First-principles data

We ran DFT (PBEsol) on WHfO<sub>5</sub> (Pm, No. 6) (-1% (010) biaxial strain) and found that its unit cell dimension a is 3.840 Å, its unit-cell edge length b is 3.797 Å, its lattice parameter c is 6.479 Å, its mass per unit volume is 7.864 g/cm^3, its average nearest-neighbor distance is 1.891 Å and its minimum first-shell distance around W is 1.785 Å.
We ran DFT (PBE) on InSc<sub>2</sub>N<sub>3</sub> (Immm, No. 71) (at 6 GPa) and found that its unit cell dimension a is 3.221 Å, its unit-cell edge length b is 4.542 Å, its lattice parameter c is 9.587 Å, its mass per unit volume is 5.843 g/cm^3, its average nearest-neighbor distance is 2.227 Å and its minimum first-shell distance around Sc is 2.205 Å.